Simulation summary

We ran DFT-r2SCAN on a pair of nitrogen interstitials in cubic Ir (Fm-3m, cubic) (108-site supercell, 3.26 Å apart, sharing no host neighbours, each N beside 4 Ir) (remark: not checked against measurements; the interaction reaches far, so further shells and periodic images may matter) and found that its binding energy (positive if they attract) is 0.323 eV.
When α-PtBi₂ (r2SCAN structure, axes a < b < c) is calculated with r2SCAN with spin–orbit coupling + Boltzmann transport with a constant mean free path (remark: the same calculation in r2SCAN missed its lab check; without dispersion, so weakly bound layers or chains may lie too far apart), the ordinary weak-field Hall coefficient at 295 K (negative if electron-like) (field along a) is -12.9 ×10⁻¹⁰ m³/C, the ordinary weak-field Hall coefficient at 295 K (negative if electron-like) (field along b) is -54.7 ×10⁻¹⁰ m³/C, the ordinary weak-field Hall coefficient at 295 K (negative if electron-like) (field along c) is -27.1 ×10⁻¹⁰ m³/C and the ordinary weak-field Hall coefficient at 295 K (negative if electron-like) (averaged over directions) is -31.6 ×10⁻¹⁰ m³/C.
We ran DFT (LDA) on a SrTiO₃–CaTiO₃ perovskite superlattice with (110) orientation (1 and 1 cation planes in turn, stress-free, space group P42mc, pseudocubic axes a ≤ b) (remark: not checked against measurements; the cell is polar, so this may be a frozen ferroelectric's response; omits the quantum motion that keeps real SrTiO3 non-polar) and found that its ionic polarization from formal charges is 23.8 μC/cm².
When atomic S adsorbed on bare anatase TiO2(101) (coverage 0.86 per nm²) is calculated with r2SCAN+rVV10, the shortest bond from adsorbate S to surface Ti is 2.33 Å and the shortest bond from adsorbate S to surface O is 1.66 Å.
We ran r2SCAN ΔSCF on r2SCAN+rVV10 geometries on a Si atom (in SiH3; bonded to 3 H, and to Si of the surface) of reacted SiH3(NEt2) (split into SiH3 (on Si) and C4H10N (on Si)) on bare Si(100), with buckled dimers (p(2×2)) (coverage 0.85 per nm²) (remark: its lab check passed, but had no case like this; other products may be lower) and found that its core-level Si 2p3/2 binding energy (from the vacuum level of the adsorbate-free surface, calibrated to one measured line) is 104.97 eV, its core-level Si 2p3/2 binding-energy shift (relative to the substrate's own line) is 0.72 eV, its initial-state part of the Si 2p3/2 shift (relative to the substrate's own line) is -0.39 eV and its final-state (screening) part of the Si 2p3/2 shift (relative to the substrate's own line) is 1.11 eV.
When the gas-phase reaction V(NMe2)4 + H2O → V(NMe2)3(OH) + HNMe2 is calculated with ωB97M-V//PBE0-D3(BJ) (remark: not checked against measurements), the reaction enthalpy at 298 K is -28.3 kJ/mol, the Gibbs energy of reaction at 298 K and 1 bar is -41 kJ/mol, the Gibbs energy of reaction at 500 K and 1 bar is -51 kJ/mol and the Gibbs energy of reaction at 700 K and 1 bar is -61 kJ/mol.
When the gas-phase reaction Al(acac)(CH3)2 → Al(acac)(CH3) + CH3 (acac: acetylacetonate) is calculated with ωB97M-V//PBE0-D3(BJ) (remark: not checked against measurements), the reaction enthalpy at 298 K is 333.4 kJ/mol.
When oxygen vacancy (V_O) close to the interface between amorphous SiO₂ and amorphous InGaZnO₄ (model 2) (0.4 Å into the amorphous SiO2 from interface 1, total charge +2, reaction: H in the O vacancy + H on a nearby anion → the vacancy + H2) is calculated with DFT-HSE06 (remark: one path at one site in one model; no saddle lies above both ends; not checked against measurements), the forward barrier is 1.91 eV and the reverse barrier is 0.00 eV.